1. KInTe2 (space group I4/mcm, tetragonal): r2SCAN+rVV10 average electron effective mass 0.30 m₀
2. NaLa3Te4 (space group I4/mmm, tetragonal): DFT (r2SCAN) average volume per atom 34.1 Å³/atom
3. SrV2O5 (space group Pmmn): Meep, on r2SCAN with the gap of HSE06 193 nm extinction ratio as a wire-grid polarizer 4.5 dB, transmittance of the wire-grid polariser at a wavelength of 193 nm 70 %
4. Li3RhH4 (space group Cmcm, orthorhombic): HSE06+D3 theoretical energy band gap 0.92 eV
5. cesium tetraperoxotungstate(VI) (Cs2W(O2)4) (space group P21/c, monoclinic): r2SCANh theoretical energy band gap 3.84 eV
6. Cu2In2Se3S (space group C2), temperature: 300, mass of: Se, mass: 127.6: Boltzmann equation in r2SCAN+rVV10, with Se's mass set to 127.6 r2SCAN Boltzmann-transport lattice thermal conductivity κ_lat at 300 K, averaged over x, y and z, with the mass of one element artificially changed 5.54 W/m-K, maximum directional κL at 300 K from the r2SCAN phonon Boltzmann transport equation with one element's mass modified 5.68 W/m-K, minimum over directions of the lattice thermal conductivity κl at 300 K from r2SCAN Boltzmann transport with mass substitution on one element 5.37 W/m-K, ratio of maximum to minimum directional lattice thermal conductivity at 300 K from the Boltzmann transport equation with r2SCAN and an altered atomic mass for one element 1.06, direction-averaged κL at 300 K without isotope scattering (r2SCAN phonon BTE, modified atomic mass for one element) 5.61 W/m-K, average phonon linewidth-to-frequency ratio at 300 K from the r2SCAN Boltzmann transport equation with the mass of one element modified 2.05 %
7. Ni2Pd3 (space group C2/c, monoclinic): DFT (r2SCAN) ρ_calc 10.78 g/cm3, formation energy with respect to competing phases 47 meV/atom, cohesive energy Ec 4.29 eV/atom, electronic density of states at the Fermi level N(EF) 0.87 per eV per atom
8. Cu3Au-type Zr3In: linear response in r2SCAN λe-ph 0.42